compound & case & functional & remark & result \\
\hline
wurtzite GaN & Ge_Ga-Li_Ga associate, charge -1, atom: N with 1 Ge at 1.82 Å, 2 Ga at 1.92 Å and 1 Li at 2.09 Å, 1.8 Å from the defect & PBEsol ΔSCF on r²SCAN geometries & such values missed their lab check & N 1s XPS chemical shift relative to the defect-free host -0.68 eV \\
indium gallium oxide (amorphous, 1 In per 1 Ga) & O atom (bonded to 4 In; to 3 In without the defect; 2.94 Å from the defect) at interstitial H (charge -1; as H on metal; nearest metals In at 1.8 Å, In at 2.1 Å, In at 3.1 Å, Ga at 3.3 Å and Ga at 3.3 Å) & r²SCAN & not checked against measurements; a learned potential made the glass; usually not the lowest form at this charge; includes a lasting rearrangement of the glass; without the cell's charged background, about 0.2 eV higher per unit of positive charge; with the core hole its sign may differ & initial-state O 1s core-level binding energy shift relative to the O average in the defect-free film -0.24 eV; initial-state O 1s core-level shift (CLS) from the same atom's binding energy in the pristine structure 0.21 eV \\